DFT results

crystal; symmetry; system; functional; remark; result
spinel manganese gallate; -; -; revPBE; -; magnetic moment 0.00 μB per atom
LiMn6In3Sb3; P-6m2; -; SevenNet-0 (machine-learned potential); -; volume per atom 17.8 A^3/atom
hexagonal HfSiC2; No. 186; -; GGA-PBEsol; -; theoretical smallest valence-to-conduction band gap at the same k-point 1.045 eV
hexagonal WMoSe2Te2; No. 187; -; r2SCAN+rVV10; -; theoretical band gap 0.44 eV
orthorhombic TaNb2P3; No. 71; -; PET-MAD-S 1.6 (machine-learned potential); without LO-TO splitting; maximum zone-center phonon frequency (no LO-TO splitting) 404 cm^-1
hexagonal Y5Si3C; No. 193; uniaxial [1-100] strain of +1.2%; GGA-PBE; -; "cell parameter a 8.531 Å; unit cell dimension c 6.397 Å; ρ_calc 4.490 g cm⁻³; average nearest-neighbor distance ⟨dNN⟩ 2.771 Å; shortest Si–neighbor distance in the first coordination shell 2.993 Å; maximum first-shell Si–neighbour separation r_max 3.148 Å"
InCr2FeO4Cl4; -; two-dimensional crystal; GGA-PBE; not the ground state; magnetic moment 0.89 μB per atom
trigonal Sr2In2AlPb; No. 156; uniaxial [1-100] strain of +3.6%; GGA-PBE; doubtful; shortest Pb–neighbor distance in the first coordination shell 3.078 Å
NiAlCo; P3m1; on the lattice of NiIrCo; GGA-PBEsol; -; "average nearest-neighbor distance ⟨dNN⟩ 2.525 Å; avg. NN distance at the Al site (12 neighbors) 2.564 Å"
tetragonal Ta3SbO10; No. 99; -; HSE; -; theoretical band gap 3.11 eV
Ti2N2O; Cmc21; -; GGA-PBE; -; low-frequency dielectric constant 12.0
orthorhombic VTa2NbO8; No. 65; -1% (010) biaxial strain; GGA-PBEsol; -; "cell parameter a 6.664 Å; lattice constant b 6.832 Å; unit cell dimension c 5.896 Å; ρ_calc 7.841 g cm⁻³; average nearest-neighbor distance ⟨dNN⟩ 1.995 Å; shortest Ta–neighbor distance in the first coordination shell 1.980 Å"